{"formula": "hexagonal Ca2 Rh1 Zn3", "sg": "P6_3/mmc", "xc": "r2SCAN", "N(EF) [per eV per atom]": 0.56}
{"formula": "TaPtSi", "sg": "P-62m", "xc": "r2SCAN", "interband contribution to ε2 at 3 eV": 13, "interband contribution to ε2 at 5 eV": 12}
{"formula": "Y6BiAs2S3", "sg": "C2/m", "xc": "r2SCAN", "N(EF) [per eV per atom]": 0.34}
{"formula": "orthorhombic Na3PO2S2 (sodium phosphorodithioate)", "sg": "Pbca", "xc": "r2SCAN", "me* along c [m_0]": 0.36, "b-axis electron effective mass [m_0]": 0.49, "effective electron mass in the a direction [m_0]": 0.80}
{"formula": "trigonal Ge3 Se1 Te2", "sg": "P3m1", "xc": "r2SCAN+rVV10", "mean Bader basin volume V_Bader of Ge [Å^3]": 20.2, "mean Bader basin volume V_Bader of Te [Å^3]": 32.6, "mean Bader basin volume V_Bader of Se [Å^3]": 27.8}
{"formula": "monoclinic Fe1 Nb1 S5", "sg": "P2_1/m", "xc": "HSE06", "calculated band-gap energy [eV]": 0.00}
{"formula": "triclinic Cl2 Ni5 O12 Se4", "sg": "P-1", "xc": "r2SCAN+U", "calculated band-gap energy [eV]": 3.16}
{"formula": "triclinic Ba2B2O5 (barium pyroborate)", "sg": "P-1", "xc": "r2SCAN", "calculated dE_g^dir/d ln V [eV]": -6.39, "bulk modulus [GPa]": 37.5}